Simulation summary

Within HSEsol, the lanthanum tin telluride La2SnTe3 (Pccm, orthorhombic) is found to have a crystal density of 7.09 g cm⁻³ and an energy above the lowest-energy combination of other phases of 81 meV atom⁻¹.